{"compound": "Ge1 Hf1 O8 Si2", "space_group": "Pm", "system": "(010) biaxial strain, ε = -1.5%", "method": "PET-OMAD-S (machine-learned potential)", "energy relative to the unstrained cell [meV/atom]": 6.285, "mean in-plane stress, positive in tension [GPa]": -7.391}
{"compound": "Ge1 Si7", "space_group": "I-42m", "system": "(001) biaxial strain, ε = -1.5%", "method": "Tersoff (force field)", "energy relative to the unstrained cell [meV/atom]": 4.129, "mean in-plane stress, positive in tension [GPa]": -2.191}
{"compound": "AgZn2InSe4", "space_group": "Pm", "system": "-1.2% biaxial strain in the (001) plane", "method": "DFT-LDA", "energy relative to the unstrained cell [meV/atom]": 2.162, "mean in-plane stress, positive in tension [GPa]": -1.146}
{"compound": "Cu1 K1 S3 Zr1", "space_group": "Cmcm", "system": "+2% (100) biaxial strain, out-of-plane dimension fixed", "method": "CHGNet 0.3.0 (machine-learned potential)", "energy relative to the unstrained cell [meV/atom]": 3.960, "mean in-plane stress, positive in tension [GPa]": 1.312}
{"compound": "Ti2Ag", "space_group": "I4/mmm", "system": "-1% biaxial strain in the (001) plane", "method": "EAM (force field)", "energy relative to the unstrained cell [meV/atom]": 1.040, "mean in-plane stress, positive in tension [GPa]": -0.968}
{"compound": "Ge5 Si4 Sn1", "space_group": "Imm2", "system": "under +3% shear between [001] and [100]", "method": "MACE-MPA-0 (machine-learned potential)", "energy relative to the unstrained cell [meV/atom]": 2.898, "shear stress [GPa]": 1.347}
{"compound": "β-manganese dioxide", "space_group": "P4_2/mnm", "system": "(100) biaxial strain, ε = -1%", "method": "MACE-MPA-0 (machine-learned potential)", "energy relative to the unstrained cell [meV/atom]": 1.421, "mean in-plane stress, positive in tension [GPa]": -2.205}
{"compound": "paraelectric lithium tantalate", "system": "(0001) biaxial strain, ε = +4.5%", "method": "GGA-PBEsol", "remark": "doubtful: two programs disagree under PBEsol", "energy relative to the unstrained cell [meV/atom]": 32.21}